Calculated properties

Formula & System & Functional & Remark & e²qQ/h for ²⁵Mg [MHz] & Asymmetry parameter η & N↑ − N↓ in the atom's Voronoi cell [electrons] \\
\hline
B1 MgO & Ti_Mg-Ga_Mg complex, charge 0, spin 1/2, about C2v symmetry, nucleus: Mg with 6 O at 2.01 to 2.12 Å, 5.0 Å from the atom with the most spin, mean of 2 alike & hybrid DFT (HSE06) & this charge is never the stable one & -5.16 & 0.02 & -0.001 \\